First-principles data

Compound; Space group; System; Method; Remark; Result
B₂Ta₃; P4/mbm; -; DFT (PBEsol); not checked against measurements; "ballistic conductance per area (across the (001) plane) 0.638 ×10¹⁵ S/m²; ballistic conductance per area (across the (100) plane) 0.475 ×10¹⁵ S/m²; ballistic conductance per area (across the (110) plane) 0.461 ×10¹⁵ S/m²; ballistic conductance per area (across the (101) plane) 0.588 ×10¹⁵ S/m²; ballistic conductance per area (across the (111) plane) 0.560 ×10¹⁵ S/m²; ballistic conductance per area (mean over all planes) 0.518 ×10¹⁵ S/m²"
layered hexagonal (held flat) AlN with B on 16.7% of the cation sites; -; clamped to the wurtzite phase's (0001) plane at -3% biaxial strain, one quasi-random Al40B8N48 cell; r²SCAN+rVV10; -; "mean Bader charge of Al 2.51 e; mean Bader charge of B 2.30 e; mean Bader charge of N -2.47 e"
interface between Si₄O₅N₂ and Si(001); -; Si dangling bond (backed by three Si, a model of the Pb1 centre) with N in place of the Si near the interface, 1.1 Å into the Si from interface 2; HSE06 hybrid DFT; one site in one model; "net spin moment (charge state +1) 1 μB; length of the N atom's shortest bond, to Si (charge state +1) 1.7 Å; intrinsic atomic orbital (IAO) charge of the N atom (charge state +1) -0.87 e; largest Hirshfeld spin of one atom, on N (charge state +1) 0.42 μB"
amorphous phase of In-Ga-Zn-O with 4:2:3 cation stoichiometry; -; "In atom (neighbours O at 2.10, 2.11, 2.18, 2.21 and 2.32 Å; nearest metal In at 3.09 Å; 2.02 Å from the defect) at an O vacancy (charge +1; the missing O was bonded to 2 In and 1 Ga; nearest metals Ga at 1.7 Å, In at 2.0 Å, In at 2.1 Å, In at 3.1 Å and Ga at 3.2 Å)"; LAK on r²SCAN geometries; "not checked against measurements; a learned potential made the glass; the isotropic part lacks core polarization; this form is never the stable one in HSE06"; "isotropic ¹¹⁵In hyperfine coupling 552 MHz; principal ¹¹⁵In hyperfine value (smallest in size) 516 MHz; principal ¹¹⁵In hyperfine value (middle in size) 518 MHz; principal ¹¹⁵In hyperfine value (largest in size) 621 MHz"
the gas-phase ion-pair formation e⁻ + Si2HCl5 → SiCl3SiHCl⁺ (rearranged) + Cl⁻ + e⁻; -; parent molecule: pentachlorodisilane; ωB97M-V//ωB97X-D3(BJ); not checked against measurements; thermochemical threshold energy at 0 K 8.49 eV
pair of neutral Ar and Tl atoms in vacuum; -; lowest electronic state found, head-on collision, by centre-of-mass energy; scalar-relativistic PBE0; not checked against measurements; "distance of closest approach (at 300 eV) 0.872 Å; distance of closest approach (at 1000 eV) 0.629 Å; distance of closest approach (at 3000 eV) 0.4403 Å"
amorphous InGaZnO4; -; "Ga atom (bonded to 4 O; 3.14 Å from the defect) at an O vacancy (charge +2; the missing O was bonded to 1 In, 1 Ga and 2 Zn; nearest metals Zn at 1.9 Å, Ga at 2.1 Å, Zn at 2.5 Å, In at 3.0 Å and Ga at 3.1 Å)"; r2SCAN meta-GGA; "not checked against measurements; a learned potential made the glass; without the cell's charged background, about 0.2 eV higher per unit of positive charge; with the core hole its sign may differ"; "initial-state Ga 1s binding-energy shift (relative to its element's mean in the defect-free film) 0.29 eV; initial-state Ga 1s binding-energy shift (relative to the same atom without the defect) 0.30 eV"
SiMe3(NHSiMe3) adsorbed on amorphous SiO2 with 4.1 OH per nm²; -; coverage 0.69 per nm², intact; HSE06-D3//r²SCAN+rVV10; "the same calculation in r2SCAN+rVV10 missed its lab check; one small patch, and a learned potential made the glass; the surface is metastable, as it has a lower form"; adsorption energy (negative if bound) -1.13 eV
amorphous In-Ga-Zn oxide (In:Ga:Zn = 5:1:3); -; "O atom (bonded to 3 In and 1 Zn; 3.17 Å from the defect) at an O vacancy holding two H (charge +2; as one H on metal and a hydroxyl; the missing O was bonded to 3 In and 1 Zn; nearest metals In at 2.0 Å, In at 2.5 Å, In at 2.6 Å, Zn at 2.6 Å and In at 3.6 Å)"; r2SCAN meta-GGA; "not checked against measurements; a learned potential made the glass; without the cell's charged background, about 0.2 eV higher per unit of positive charge; with the core hole its sign may differ"; "initial-state O 1s binding-energy shift (relative to its element's mean in the defect-free film) 0.13 eV; initial-state O 1s binding-energy shift (relative to the same atom without the defect) 0.25 eV"
wurtzite GaN with Sc on 50% of the cation sites; -; (0001) film at +2% biaxial strain, one quasi-random Ga24Sc24N48 cell; DFT-LDA; not checked against measurements; "lattice constant a 3.426 Å; lattice constant c 4.803 Å"
wurtzite-type GaN with scandium substituted on 33.3% of the cation sites; -; (0001) film at -2% biaxial strain, one quasi-random Ga32Sc16N48 cell, single domain; DFT (PBEsol); the same calculation in r2SCAN+rVV10 missed its lab check; piezoelectric constant d33,f of a clamped film (along its normal) 3.86 pm/V
CH₂CHC(C)O adsorbed on the Ru(101̄5) surface; -; -; rev-vdW-DF2; -; "shortest bond from adsorbate C to surface Ru 2.02 Å; shortest bond from adsorbate O to surface Ru 1.99 Å; longest C-C bond length within the adsorbate 1.47 Å; C-O bond length within the adsorbate 1.34 Å; C-H bond length within the adsorbate 1.09 Å"
La-doped rutile TiO₂ with 2 La replacing Ti and 1 O vacancy per 8 formula units; -; lowest arrangement found, (110) film at -2% biaxial strain, space group P1, the ideal rutile cell's axes a ≤ b; DFT (PBEsol); "not checked against measurements; the rutile cell is probably only metastable; the rutile cell is partly reconstructed; for one orientation of the dopants"; "lattice constant a 5.162 Å; lattice constant b 5.176 Å; lattice constant c 2.982 Å; volume per formula unit 38.13 Å³; largest deviation of a cell angle from 90° 16.2 degrees"
unsupported 3-cation-layer (111) slab cleaved from ferroelectric o-ZrO₂ (Pca21); -; polar axis c, bare; r²SCAN+rVV10; not checked against measurements; "mean bond length of O bound to 2 cations (at the polarization's negative face) 2.00 Å; mean Bader charge of O bound to 2 cations (at the polarization's negative face) -1.25 e; mean bond length of O bound to 3 cations (at the polarization's negative face) 2.16 Å; mean Bader charge of O bound to 3 cations (at the polarization's negative face) -1.34 e; mean bond length of O bound to 4 cations (at the polarization's negative face) 2.21 Å; mean Bader charge of O bound to 4 cations (at the polarization's negative face) -1.34 e"
gas-phase dissociative ionization e⁻ + Ir(OMe) → Ir⁺ + OCH3 + 2 e⁻; -; -; B2GP-PLYP-D3(BJ)//ωB97X-D3(BJ); "not checked against measurements; a ground state's spin is unsure"; thermochemical threshold energy at 0 K 11.67 eV
tetragonal (P42/nmc) Hf0.5Zr0.5O2 with Ce on 6.25% of the cation sites; -; clamped to the polar phase's (001) plane at -2% biaxial strain, in its own lowest orientation, one quasi-random Hf15Zr15Ce2O64 cell; r²SCAN+rVV10; -; "density 8.439 g/cm³; effective polar phonon frequency 224 cm-1"